Simulation summary

GGA-PBEsol predicts that Sc2TiRu3 (space group P-3m1) has a mixing enthalpy with respect to Pm-3m ScRu and Pm-3m TiRu of 1.431 meV/atom.